Computed values

Formula	Space group	Case	Method	Remark	Result
(111) surface of silicon with every outermost atom terminated by a single hydrogen atom	-	etch step (*Si)GeH2(OH) + H2O(g) → *SiH + GeH2(OH)2(g) (H2O breaking the last Ge-Si back bond), 1.15 nm² supercell	HSE06-D3(BJ)//r2SCAN+rVV10 with a CCSD(T) cluster correction	r2SCAN+rVV10 missed its lab check on barriers; the reference surface relaxed to a lower form	forward barrier from the adsorbed state 1.99 eV; TS energy relative to isolated reactants 1.66 eV; E(TS) − E(adsorbed products) 1.70 eV
amorphous In-Ga-Zn oxide (In:Ga:Zn = 2:1:1)	-	In atom (bonded to 6 O at 2.10 to 2.35 Å), defect-free, quenched sample 5	r2SCAN with semicore states	such values missed their lab check, which had only other elements; a learned potential made the glass; the sign means little, as η is near 1	¹¹⁵In NQCC (C_Q) 227 MHz
amorphous SiO2 of ordinary density, built by bond switching	-	one H2 molecule, at one cell's bottleneck, centred 2.37 Å from the nearest atom of the undisturbed glass, closest contact H to O 2.23 Å	rev-vdW-DF2 on r2SCAN+rVV10 geometries	the same calculation in r2SCAN+rVV10 missed its lab check on average over such films; the glass is a bond-switching model; what the saddle joins is unconfirmed	gas permeation barrier, taken as the maximum insertion energy along the easiest path through the glass with respect to the free gas 0.19 eV; migration barrier from the lowest-energy site to the highest saddle point on the most favorable path through the glass 0.30 eV
isolated slab with 2 metal-atom layers built from bulk antipolar Pbca ZrO$_2$ in the (100) orientation	-	hkl relative to a 10.1 Å × 5.3 Å × 5.1 Å cell, unpassivated	r2SCAN+rVV10	not checked against measurements; the k-mesh can miss a band edge	average bulk-based EA of the two surfaces 2.93 eV
one H atom captured in an O vacancy in a-InGaZnO_x (In:Ga:Zn = 1:1:2)	-	H bound to a pair of Zn atoms at distances of 1.63 and 1.82 Å, q = 0, no O closer to H than the one at 2.77 Å	DFT (r2SCAN)	a learned potential made the glass	Q$_B$(H) -0.45 e
pristine Ru(0001)	-	reaction CCTBA → C12H9Co2O6* + H* (by C-H scission; CCTBA = dicobalt hexacarbonyl tert-butylacetylene), 1.01 nm² surface unit cell	r2SCAN+rVV10	this method missed its lab check on barriers; the adsorbed molecule has a nearly broken bond	activation energy E$_a$ referenced to the adsorbed state 0.23 eV
N_O in a-InGaZnO$_4$	-	mean of 4 sites, coordination of the replaced O: 2 Ga + 1 Zn	hybrid DFT (HSE06)	a learned potential made the glass; not checked against measurements, and a related check on crystals missed	O-vacancy filling reaction energy vs. ½N$_2$ (q$_{empty}$ = 0, q$_{filled}$ = -1, E$_F$ at CBM, favorable below zero) 0.34 eV; O-vacancy filling reaction energy vs. ½N$_2$ (q$_{empty}$ = +2, q$_{filled}$ = -1, E$_F$ at CBM, favorable below zero) 0.54 eV
hydroxylated monoclinic HfO$_2$ (-111) facet with 2.3 terminal OH and 2.3 μ-OH groups per nm²	-	surface Hf atom (bonded to 6 O, and to O of the adsorbate; 1.6 Å below the adsorbate-free surface's top heavy atom) beside the adsorbed product of the step O-SiMe2(NMe2)* + H2O → O-SiMe2(OH)* + HNMe2 (earlier: SiMe2(NMe2)2 binds at O-H and loses NMe2 as HNMe2), surface coverage 0.76 nm⁻²	r2SCAN ΔSCF on r2SCAN+rVV10 geometries	its lab check passed, but had no case like this; its calibration, in a metal, may not carry over; the product may have lower forms; less sure for a transition metal in a compound	Hf 4f7/2 BE (vs. E$_{vac}$ of the adsorbate-free surface, one-point calibration to experiment) 21.58 eV
wurtzite BeO	P63mc	interstitial Ni	DD-RSH-CAM	a lower state may be missing; less sure for a partly filled d or f shell; the carriers may be the host's own; a charge may not be stable; the host's gap may be too wide; this method missed its lab check	(2+/3+) charge transition level above the VBM 0.75 eV; (2+/3+) charge transition level below the CBM 10.92 eV
clean TiN(100)	-	C atom (bonded to 2 H and 2 C; 3.2 Å above the adsorbate-free surface's top heavy atom) of intact adsorbed butanal, surface coverage 0.86 nm⁻²	r2SCAN ΔSCF on r2SCAN+rVV10 geometries	not checked against measurements	initial-state part of the C 1s shift (relative to C bonded to 2 H and 2 C in gaseous butanal, 1.50 and 1.52 Å from its heavy neighbours, after adding the adsorbate-free surface's work function) -1.23 eV
interstitial N at the (131) twin boundary in C54 TiSi2	-	2.74 solute atoms per nm², with a the shortest axis and c the longest	DFT (r2SCAN)	-	shortest nitrogen-silicon distance 1.82 Å; shortest nitrogen-titanium distance 2.04 Å; Bader charge on the nitrogen solute -2.30 e; dilation normal to the GB plane relative to the clean GB 0.11 Å
F-43m phase of GaAs with Te-for-As substitution at 6.25% of the As positions (doping level 1.4×10²¹ cm⁻³)	-	without spin-orbit coupling, periodic arrangement of neutral dopant atoms, undoped bulk r2SCAN cell dimensions	DFT (r2SCAN)	not checked against measurements	theoretical undoped band-gap energy E$_{g0}$ 0.925 eV
AlRh	No. 221	N atoms dispersed at random in the lattice interstices, concentration of 6.1 per 100 host sites	r2SCAN on PBEsol geometries	a cell changed shape, which a film might not allow; not fully relaxed	Fermi-level DOS per atom 0.31 states/(eV atom)
O(2×1)/Mo(110) with threefold-hollow adsorption at θ_O = 0.5	-	C atom (bonded to 4 C) of intact adsorbed tBuCOOH, surface coverage 0.89 nm⁻²	PBEsol ΔSCF on r2SCAN+rVV10 geometries	not checked against measurements; the hole is probably overscreened in this small cell	core-level C 1s binding-energy shift (relative to C bonded to 4 C in gaseous tBuCOOH, after adding the adsorbate-free surface's work function) -0.36 eV
gas-phase reaction InMeF2 → InMeF + F	-	-	CCSD(T)//PBE0-D3(BJ)	not checked against measurements	bond dissociation enthalpy, ΔH_298 463.3 kJ/mol
HfN	Fm-3m	Ti on Hf's site	DFT (r2SCAN)	-	q$_{Bader}$(Ti) 1.63 e; magnetic moment on the Ti atom 0.0 μ_B; V$_{rel}$ -3.2 Å3; shortest titanium-nitrogen distance 2.25 Å
the reaction HiPr-amd* → iPr-amd* + H* on Al/Co-terminated CoAl(110)	-	HiPr-amd: N,N'-diisopropylacetamidine, iPr-amd: N,N'-diisopropylacetamidinate	harmonic transition-state theory on rev-vdW-DF2	this method missed its lab check on barriers	lg(k$_{rev}$/s⁻¹) at 300 °C, site-normalised, unit coverages 1.5; log10 of the reaction probability per gas-surface collision at 300 °C 0.0
W	No. 229	random distribution of Si on the W sublattice, concentration of 6.0 per 100 host sites	DFT (PBEsol)	-	Fermi-level DOS per atom 0.41 states/(eV atom)
thermal ALD of NiSi2 on Si-terminated NiSi2(111) from NiCp(NO), then SiH2Cl2	-	doses: 10 Pa for 2 s then 100 Pa for 10 s, with 5 s purges	a mean-field microkinetic model on rev-vdW-DF2 (worse than guessing on published processes)	this model missed its lab check; growth from the precursor alone may be false; the model has no sink for the precursor's carbon, so any that stays limits growth; some by-products' volatility is assumed; saturation is unsure, as dense layers rebuild the surface; no growth of NiSi2, with solid SiO2 favoured; that may be false, as this functional puts deposition too far uphill; not yet steady	net Ni loading per cycle at T = 300 °C 0.00 atoms/nm²; net Si loading per cycle at T = 300 °C 0.23 atoms/nm²
gas-phase reaction SbMe3 + H2O → SbMe2(OH) + CH4	-	-	CCSD(T)//PBE0-D3(BJ)	not checked against measurements; the barrier from the reactants' complex may be much higher	ΔH^‡ at 298 K for one step, referenced to isolated reactants 185.6 kJ/mol
amorphous 2:1:2 indium-gallium-zinc oxide	-	O atom (neighbours Ga at 1.91 Å (which has 5 O), Zn at 1.92 Å (4 O), In at 2.06 Å (5 O); 2.33 Å from the defect) at interstitial H (charge 0; as H on metal; nearest metals Zn at 1.7 Å, Zn at 1.8 Å, In at 2.9 Å, In at 3.3 Å and In at 3.5 Å)	DFT (r2SCAN)	a learned potential made the glass; the structure isn't a minimum in HSE06; this form is never the stable one in HSE06	contact hyperfine parameter for O-17 -49.1 MHz; ¹⁷O HFC tensor principal value of least magnitude -27.5 MHz; principal ¹⁷O hyperfine coupling constant of intermediate magnitude -27.9 MHz; largest-magnitude principal component of the oxygen-17 hyperfine interaction -92.1 MHz
4H-SiC	-	vacancy on the silicon sublattice, 4H polytype, charge -1, spin 3/2, on the hexagonal site of Si, about C3v symmetry, nucleus: C with 4 Si at 1.88 to 1.90 Å, 2.96 Å from the atom with the most spin, mean of 3 alike	r2SCAN on HSE06 geometries	-	Voronoi spin population of the atom 0.029 electrons
gas-phase dissociative ionization e⁻ + MoCpH2 → MoCpH⁺ + H + 2 e⁻	-	-	r2SCAN-D4//ωB97X-D3(BJ)	not checked against measurements	reaction threshold energy from thermochemistry at 0 K 9.08 eV
gas-phase dissociative electron attachment e⁻ + AlCl(OtBu) → AlCl⁻ + OtBu	-	-	PBE0-D3(BJ)//ωB97X-D3(BJ)	not checked against measurements	reaction threshold energy from thermochemistry at 0 K 2.61 eV
SiCl$_4$-adsorbed fluorinated α-Al$_2$O$_3$(0001) slab with 5.1 terminal and 5.1 bridging F per nm²	-	not dissociated, surface concentration 0.73E14 cm-2	r2SCAN+rVV10	-	adsorption-induced deformation energy of the surface 0.09 eV; energy cost of distorting the adsorbate from its free geometry to its adsorbed geometry 0.01 eV; ΔE$_{int}$ of the deformed adsorbate and slab -0.50 eV; nonlocal dispersion contribution to the adsorption energy -0.31 eV; change in zero-point energy upon adsorption 0.02 eV; maximum harmonic frequency of the adsorbate 623 1/cm
single Mo adatom on Cu(111) with Pb in a quarter of its top layer	-	-	transition-state theory on r2SCAN+rVV10	not checked against measurements; the adatom is metastable, as it's lower once it enters or rearranges the surface; functionals disagree on its spin; the added element's arrangement is assumed	single-path hopping rate in the most favourable direction at 25 °C 9300 s⁻¹; single-path hopping rate in the most favourable direction at 100 °C 440000 s⁻¹; single-path hopping rate in the most favourable direction at 250 °C 3.6e+07 s⁻¹; single-path hopping rate in the most favourable direction at 400 °C 4.1e+08 s⁻¹
isolated neutral Sr–I atom pair	-	putative electronic ground state	scalar-relativistic r2SCAN	-	energy of the second-lowest electron configuration found relative to the lowest at r = 0.35 Å 0.80 eV; energy of the second-lowest electron configuration found relative to the lowest at r = 0.4 Å 0.87 eV; energy of the second-lowest electron configuration found relative to the lowest at r = 0.45 Å 0.84 eV; energy of the second-lowest electron configuration found relative to the lowest at r = 0.5 Å 0.51 eV; energy of the second-lowest electron configuration found relative to the lowest at r = 0.6 Å 0.52 eV; energy of the second-lowest electron configuration found relative to the lowest at r = 1 Å 0.72 eV
the gas-phase ion-pair formation e⁻ + BrNO → NBr⁺ + O⁻ + e⁻	-	-	ωB97M-V//ωB97X-D3(BJ)	not checked against measurements	reaction threshold energy from thermochemistry at 0 K 14.44 eV
unsupported (100) thin film of β-phase (C2/m) Ga$_2$O$_3$ with a thickness of 6 cation layers	-	indexed on a 12.2 × 3.0 × 5.8 Å cell, 2×1 cell, with 1 × (O added as a peroxide) on each face per 35 Å² cell	r2SCAN+rVV10	not checked against measurements	cation interlayer relaxation Δd_1,2 vs. bulk (counted from the surface inward, top and bottom averaged) 0.1 %; cation interlayer relaxation Δd_2,3 vs. bulk (counted from the surface inward, top and bottom averaged) -1.1 %; cation interlayer relaxation Δd_3,4 vs. bulk (counted from the surface inward, top and bottom averaged) -0.1 %
isolated Fe atom on defective free-standing ML 1T-HfSe$_2$ (one V_Se, upper Se sublayer)	-	transition-state structure for through-plane migration across the sheet	r2SCAN+rVV10	-	z coordinate relative to the sheet's mid-plane -0.29 Å; net atomic charge of Fe from Bader analysis -0.12 e; distance of closest approach between Fe and Se atoms 2.46 Å; distance of closest approach between Fe and Hf atoms 2.55 Å; E$_{def}$ of the sheet 0.38 eV
clean RuAl(110)	-	Si atom (bonded to H and 3 Cl) of intact adsorbed SiHCl3, surface coverage 1.00 nm⁻²	RPBE ΔSCF on r2SCAN+rVV10 geometries	its lab check passed, but had no case like this; at best metastable, as a reacted form is lower	Si 2p3/2 core-level binding energy (CLBE, Fermi-level reference, aligned to one measured peak) 102.79 eV
fluorite-type CoSi$_2$	No. 225	tin-on-silicon substitution	DFT (PBEsol)	not checked against measurements	hydrostatic strain-induced shift in formation energy at ΔV/V = -1.5% 184 meV; hydrostatic strain-induced shift in formation energy at ΔV/V = +1.5% -178 meV; strain-induced change in formation energy, (001) biaxial strain of -2% 207 meV; strain-induced change in formation energy, (001) biaxial strain of +2% -167 meV; formation energy change ΔE$_{form}$ (uniaxial stress ∥ [100], -1% strain) 31 meV; formation energy change ΔE$_{form}$ (uniaxial stress ∥ [100], +1% strain) -28 meV